Within r2SCAN, ZrTiNb2Si8 in C222 is found to have an avg. distance from Zr to its 14 NNs of 2.906 Å.
Within LDA, In₂AlAs₃ in P3̄m1, No. 164 (remark: doubtful) is found to have a near-Fermi-level density of states (DOS, window half-width ≈ 0.4 eV) of 0.458 states/eV per atom.
Within BEEF-vdW, Cu6InGa in P-6m2 is found to have a near-Fermi-level density of states (DOS, window half-width ≈ 0.4 eV) of 0.310 states/eV per atom.
Within PET-OMAD-S (machine-learned potential), MgHgCu₈P₄ in C2/m, No. 12 is found to have a shear modulus (VRH average) of 26.08 GPa, a Hill-averaged Young's modulus of 70.18 GPa, a max. Γ phonon freq. (computed cell) of 395.6 cm-1, a Hill-averaged Poisson ratio of 0.346, a longitudinal wave speed c_L in a polycrystal of 3.928 km/s and an isotropic aggregate V_S of 1.907 km/s.
Within PBEsol+DMFT, VNi14Ge in P4/mmm is found to have a maximum PM-phase persistent d-shell moment of 0.359 μ_B and a largest instantaneous d-shell magnetic moment of 1.903 μ_B.
InGa₄P₃As₂ in Imm2, No. 44 was studied in r2SCAN, where its hole effective mass (harmonic mean over directions) equals 0.185 mₑ.
The (100) surface of RbCuFCl2 in I4/mcm (14.6 Å film) was studied in r2SCAN, where its average nearest-neighbor distance equals 2.322 Å, its vertical distance between the film's topmost and bottommost nuclei equals 14.13 Å and its minimum nearest-neighbour distance equals 1.950 Å.
Within HSE06, a neutral vacant O site (Va_O) in SrB₂PbO₆ in R3̄, No. 148 (40-atom supercell, referenced to the pure elements) (remark: doubtful: it includes the strain energy of another functional's geometry) is found to have an E_form of 3.2 eV.
Within PBEsol, a substitutional Ba impurity at the K site (Ba_K) in K₂CuNiF₆ in I4/mmm, No. 139 (1/6 substitution) is found to have a total spin magnetic moment of the cell of 4 μ_B and a largest atomic spin magnetic moment of 1.459 μ_B.
A neutral Sc antisite on the In site (Sc_In) (site 2 of 3) in Sc₃In₃AlN₇ in R3m, No. 160 (42-atom supercell, referenced to the pure elements) was studied in rMS-RPBEl (remark: doubtful: it includes the strain energy of another functional's geometry), where its E_form equals -4.7 eV.
Within r2SCAN, the (010) face of AuGaSe₂ in Pna2₁, No. 33 (film thickness 8.5 Å) is found to have an E_vac − E_VBM of 5.9 eV.
The (110) face of Pd₈AgTe₂ in C2/m, No. 12 (film thickness 7.8 Å) was studied in LDA, where its calculated band gap equals 0.0 eV.